DFT results

crystal; system; theory; remark; net s spin on the atom (in its PAW sphere) [electrons]; net p spin on the atom (in its PAW sphere) [electrons]; net d spin on the atom (in its PAW sphere) [electrons]
a-InGaZnO4 at a low density of 5.53 g/cm³; "In atom (neighbours O at 2.10, 2.10, 2.13, 2.18 and 2.21 Å; nearest metal Ga at 2.91 Å; 4.75 Å from the defect) at an O vacancy (charge +1; the missing O was bonded to 2 In and 1 Ga; nearest metals In at 2.0 Å, Ga at 2.0 Å, In at 2.7 Å, Ga at 2.9 Å and Zn at 3.3 Å)"; LAK on r²SCAN geometries; "a learned potential made the glass; this form is never the stable one in HSE06"; 0.003; 0.003; 0.001